Calculated properties

* Sn4S5Te2Se (Pm, no. 6): PBE+D3(BJ) mean distance from Se to its 3 nearest neighbours 2.721 Å, mean distance from Te to its 3 nearest neighbours 2.895 Å